Calculated properties

When Cr₂Li₂O₁₁Si₂ (R3) is calculated with HSE06, the computed minimum vertical gap between the valence and conduction bands is 4.14 eV.
We ran r2SCAN on AgAl₃Zr₂ (P6₃/mmc) and found that its net magnetic moment μ is 0.23 μ_B/atom.
We ran HSE06 on As₂GaNaRb₂ (Pccm) and found that its computed minimum vertical gap between the valence and conduction bands is 1.51 eV.
We ran r2SCAN on SnTiV (I4/mmm) and found that its ρ is 6.79 g/cm³, its cohesion energy is 4.41 eV atom⁻¹ and its D(EF) is 0.604 per eV per atom.
We ran HSE06, on the structure from r2SCAN+rVV10 on RbKPb2S3 (Cc) and found that its ion-clamped dielectric constant from the HSE06 hybrid functional is 4.56.
We ran r2SCAN+rVV10 on F₆LaV (R-3) and found that its computed E_gap is 1.02 eV.
We ran r2SCAN on FePS (P2₁/c) and found that its shear modulus G is 141.5 GPa and its tensile modulus is 329 GPa.
When I₂La₂Te (P-3m1) is calculated with r2SCAN+rVV10, the formation energy with respect to competing phases is -3 meV atom⁻¹ and the D(EF) is 0.54 per eV per atom.
We ran r2SCAN on BMg₂O₅Sc (Pm) and found that its net magnetic moment μ is 0.00 μ_B/atom.
When RbB2F7 (C2) is calculated with r2SCAN, the net magnetic moment μ is 0.00 μ_B/atom.
When FeO₆SbV (P4₂nm) is calculated with r2SCAN+U, the atomic volume is 10.6 Å3/atom.
When Co₂Mg (Fd-3m) is calculated with r2SCAN, the ρ is 5.94 g/cm³, the formation energy with respect to competing phases is 24 meV atom⁻¹, the cohesion energy is 3.70 eV atom⁻¹ and the D(EF) is 0.67 per eV per atom.
We ran r2SCAN on AlRh₂Ti (P6₃/mmc) and found that its heat of formation is -0.76 eV atom⁻¹.
When BH₄Na (F-43m) is calculated with r2SCAN, the ρ is 1.03 g/cm³, the formation energy with respect to competing phases is 27 meV atom⁻¹ and the cohesion energy is 3.12 eV atom⁻¹. In the lab, BH4Na (Fm-3m) shows a density of 1074 kg/m³ (298 K).
We ran r2SCAN+U on Cl₃Cs₄NiO₂ (P2₁/m) and found that its heat of formation is -1.80 eV atom⁻¹.
When Na2ZnSiS4 (Pmn21) is calculated with r2SCAN+rVV10, the computed E_gap is 2.61 eV.
We ran HSEsol on Br₆Cs₂HgPd (I4/mmm) and found that its heat of formation is -1.15 eV atom⁻¹.
When B₂P₂Ta₂W (P6₃/mmc) is calculated with r2SCAN, the heat of formation is -0.71 eV atom⁻¹.
We ran PBE on BIr₃Lu (Pm-3m) and found that its heat of formation is -0.65 eV atom⁻¹.
When BBe₃O₆Sc (R3) is calculated with r2SCAN, the atomic volume is 8.7 Å3/atom.
When AgB₂CuSe₄ (I-4) is calculated with r2SCAN, the ρ is 5.85 g/cm³.
When I₃RbSr (R3c) is calculated with vdW-DF3-opt2, the heat of formation is -1.63 eV atom⁻¹.
We ran r2SCAN on Lu₂O₅Re (I4/m) and found that its heat of formation is -3.00 eV atom⁻¹.
We ran r2SCAN+rVV10 on I₂K₃MnNaO₃ (C2/m) and found that its atomic volume is 29.3 Å3/atom.